Simulation summary

crystal; space group; theory; result
BaMgZnGa; R3m, #160; r²SCAN; "avg. Bader vol. (Ba) 32.5 Å^3; avg. Bader vol. (Mg) 9.6 Å^3; avg. Bader vol. (Zn) 32.7 Å^3; avg. Bader vol. (Ga) 36.7 Å^3"
Y2CrGaC; P4/mmm, #123; r²SCAN; "avg. Bader vol. (Y) 16.0 Å^3; avg. Bader vol. (Cr) 17.4 Å^3; avg. Bader vol. (Ga) 31.3 Å^3; avg. Bader vol. (C) 15.7 Å^3"